At the ωB97M-V//ωB97X-D3(BJ) level, the pre-reactive complex for the protonolysis reaction ZrCl$_{4}$ + H$_{2}$O$_{2}$ → Zr(OOH)Cl$_{3}$ + HCl in the gas phase (singlet) (remark: not checked against measurements) shows an enthalpy minus the summed enthalpies of the isolated reactants, all at 298 K of -60.1 kJ mol⁻¹. At the PW6B95-D3(BJ)//ωB97X-D3(BJ) level, the product complex of the gas-phase protolysis Rh(cod)Cp + HI → Rh(cod)I + CpH (singlet; cod: 1,5-cyclooctadiene) (remark: not checked against measurements) shows an enthalpy minus the summed enthalpies of the isolated reactants, all at 298 K of -36.4 kJ mol⁻¹. According to r2SCAN-D4//ωB97X-D3(BJ), the reactant complex (RC) for the ligand-exchange reaction YCl$_{3}$ + Al(CH$_{3}$)$_{3}$ → Y(CH$_{3}$)Cl$_{2}$ + Al(CH$_{3}$)$_{2}$Cl in the gas phase (singlet) (remark: not checked against measurements) has an enthalpy minus the summed enthalpies of the isolated reactants, all at 298 K of -78.9 kJ mol⁻¹. At the ωB97M-V//ωB97X-D3(BJ) level, the encounter complex of Nb(CH$_{3}$)$_{3}$Cl$_{2}$ and SiH$_{2}$ preceding the gas-phase insertion that yields Nb(SiH$_{2}$Cl)(CH$_{3}$)$_{3}$Cl (singlet) (remark: not checked against measurements) shows an enthalpy minus the summed enthalpies of the isolated reactants, all at 298 K of -92.0 kJ mol⁻¹. According to r2SCAN-D4//ωB97X-D3(BJ), the reactant complex (RC) for the ligand-exchange reaction ScCl$_{3}$ + Al(CH$_{3}$)$_{3}$ → Sc(CH$_{3}$)Cl$_{2}$ + Al(CH$_{3}$)$_{2}$Cl in the gas phase (singlet) (remark: not checked against measurements) has an enthalpy minus the summed enthalpies of the isolated reactants, all at 298 K of -82.3 kJ mol⁻¹. At the PBE0-D3(BJ)//ωB97X-D3(BJ) level, the post-reaction complex of the ligand exchange MoCl$_{4}$ + AlH$_{3}$ → MoHCl$_{3}$ + AlH$_{2}$Cl in the gas phase (triplet) (remark: not checked against measurements) shows an enthalpy minus the summed enthalpies of the isolated reactants, all at 298 K of -169.7 kJ mol⁻¹. According to ωB97M-V//ωB97X-D3(BJ), the reactant complex of the gas-phase protolysis Ir(MeCp)(chd) + HCl → Ir(chd)Cl + MeCpH (singlet; MeCpH: 1-methylcyclopentadiene, chd: 1,3-cyclohexadiene) (remark: not checked against measurements) has an enthalpy minus the summed enthalpies of the isolated reactants, all at 298 K of -25.5 kJ mol⁻¹. According to r2SCAN-D4//ωB97X-D3(BJ), the reactant complex of the gas-phase abstraction Pt(CH3)2(cod) + CH3 → Pt(cyclo[CH2CH2CHCHCH2CHCHCH])(CH3)2 + CH4 (doublet; cod: 1,5-cyclooctadiene) (remark: not checked against measurements) has an enthalpy minus the summed enthalpies of the isolated reactants, all at 298 K of -29.0 kJ mol⁻¹. According to r2SCAN-D4//ωB97X-D3(BJ), the product complex of the gas-phase ligand exchange InCl3 + Si2H6 → InHCl2 + SiH3SiH2Cl (singlet) (remark: not checked against measurements) has an enthalpy minus the summed enthalpies of the isolated reactants, all at 298 K of -36.6 kJ mol⁻¹. At the r2SCAN-D4//ωB97X-D3(BJ) level, the encounter complex of ScCl$_{3}$ and SiF$_{2}$ preceding the gas-phase insertion that yields Sc(SiClF$_{2}$)Cl$_{2}$ (singlet) (remark: not checked against measurements) shows an enthalpy minus the summed enthalpies of the isolated reactants, all at 298 K of -114.2 kJ mol⁻¹. According to ωB97M-V//ωB97X-D3(BJ), the reactant-complex minimum on the gas-phase potential energy surface for WCl$_{5}$ + HOSiH$_{2}$OSiH$_{2}$OH → W(OSiH$_{2}$OSiH$_{2}$OH)Cl$_{4}$ + HCl (doublet; path: proton relay through the neighboring OH; second reactant: a molecular model of a pair of neighbouring silanols; surface modeled: silica) (remark: not checked against measurements; strong spin-orbit coupling is left out) has an enthalpy minus the summed enthalpies of the isolated reactants, all at 298 K of -85.9 kJ mol⁻¹. At the PBE0-D3(BJ)//ωB97X-D3(BJ) level, the reactant complex of the gas-phase reaction SiCl3(CH2CH2CH3) + Si(O)(OSiH3)3 → SiCl3(CHCH2CH3) + Si(OH)(OSiH3)3 (doublet; second reactant: a molecular model of a non-bridging oxygen, which is an Si-O radical; surface modeled: silica) (remark: not checked against measurements) shows an enthalpy minus the summed enthalpies of the isolated reactants, all at 298 K of -26.2 kJ mol⁻¹. According to r2SCAN-D4//ωB97X-D3(BJ), the product complex of the gas-phase reaction Hf(N(CH3)2)4 + SiH3NHSiH3 → Hf(N(SiH3)2)(N(CH3)2)3 + HN(CH3)2 (singlet; second reactant: a molecular model of an imide bridge; surface modeled: silicon nitride) (remark: not checked against measurements) has an enthalpy minus the summed enthalpies of the isolated reactants, all at 298 K of -97.9 kJ mol⁻¹. According to r2SCAN-D4//ωB97X-D3(BJ), the pre-reaction complex of the gas-phase addition WO$_{2}$Cl$_{2}$ + HCHO → W(HCOO)(OH)Cl$_{2}$ (singlet) (remark: not checked against measurements; strong spin-orbit coupling is left out) has an enthalpy minus the summed enthalpies of the isolated reactants, all at 298 K of -40.2 kJ mol⁻¹. At the PBE0-D3(BJ)//ωB97X-D3(BJ) level, the product complex of the gas-phase abstraction WBr5 + CH3 → WBr4 + CH3Br (triplet) (remark: not checked against measurements; strong spin-orbit coupling is left out) shows an enthalpy minus the summed enthalpies of the isolated reactants, all at 298 K of -147.6 kJ mol⁻¹. According to PW6B95-D3(BJ)//ωB97X-D3(BJ), the product complex of the gas-phase ligand exchange TiF4 + Al(N(CH3)2)3 → Ti(N(CH3)2)F3 + Al(N(CH3)2)2F (singlet) (remark: not checked against measurements) has an enthalpy minus the summed enthalpies of the isolated reactants, all at 298 K of -215.9 kJ mol⁻¹. According to PW6B95-D3(BJ)//ωB97X-D3(BJ), the reactant complex (RC) for the ligand-exchange reaction MoO$_{2}$F$_{2}$ + Zn(C$_{2}$H$_{5}$)$_{2}$ → MoO$_{2}$(C$_{2}$H$_{5}$)F + Zn(C$_{2}$H$_{5}$)F in the gas phase (singlet) (remark: not checked against measurements) has an enthalpy minus the summed enthalpies of the isolated reactants, all at 298 K of -20.7 kJ mol⁻¹. At the PBE0-D3(BJ)//ωB97X-D3(BJ) level, an intermediate complex in the ligand exchange MoOCl$_{4}$ + BH$_{3}$ → MoH(O)Cl$_{3}$ + BH$_{2}$Cl in the gas phase (singlet, with both the old and the new bonds) (remark: not checked against measurements) shows an enthalpy minus the summed enthalpies of the isolated reactants, all at 298 K of -79.0 kJ mol⁻¹. According to PW6B95-D3(BJ)//ωB97X-D3(BJ), the reactant complex for gas-phase abstraction from TaF$_{5}$ by atomic hydrogen to give TaF$_{4}$ and HF (doublet) (remark: not checked against measurements; strong spin-orbit coupling is left out) has an enthalpy minus the summed enthalpies of the isolated reactants, all at 298 K of 0.2 kJ mol⁻¹. At the PBE0-D3(BJ)//ωB97X-D3(BJ) level, the reactant complex of the gas-phase reaction HF + Si(NH2)3 → H + SiF(NH2)3 (doublet; second reactant: a molecular model of a K centre, which is a threefold Si with an unpaired electron; surface modeled: silicon nitride) (remark: not checked against measurements) shows an enthalpy minus the summed enthalpies of the isolated reactants, all at 298 K of -50.2 kJ mol⁻¹. At the r2SCAN-D4//ωB97X-D3(BJ) level, the post-reaction complex of the ligand exchange HfCl$_{4}$ + Al(C$_{2}$H$_{5}$)$_{3}$ → Hf(C$_{2}$H$_{5}$)Cl$_{3}$ + Al(C$_{2}$H$_{5}$)$_{2}$Cl in the gas phase (singlet) (remark: not checked against measurements) shows an enthalpy minus the summed enthalpies of the isolated reactants, all at 298 K of -84.5 kJ mol⁻¹. At the ωB97M-V//ωB97X-D3(BJ) level, an intermediate of the gas-phase ligand exchange Ir(MeCp)(chd) + AlCl3 → Ir(chd)Cl + Al(MeCp)Cl2 (singlet, with both the old and the new bonds; chd: 1,3-cyclohexadiene) (remark: not checked against measurements) shows an enthalpy minus the summed enthalpies of the isolated reactants, all at 298 K of -9.5 kJ mol⁻¹. According to ωB97M-V//ωB97X-D3(BJ), an intermediate complex in the ligand exchange ScCl$_{3}$ + AlI$_{3}$ → ScCl$_{2}$I + AlClI$_{2}$ in the gas phase (singlet, with both the old and the new bonds) (remark: not checked against measurements) has an enthalpy minus the summed enthalpies of the isolated reactants, all at 298 K of -148.9 kJ mol⁻¹. According to PW6B95-D3(BJ)//ωB97X-D3(BJ), the product complex of the gas-phase ligand exchange ScCl3 + SiH2I2 → ScCl2I + SiH2ClI (singlet) (remark: not checked against measurements) has an enthalpy minus the summed enthalpies of the isolated reactants, all at 298 K of -72.6 kJ mol⁻¹.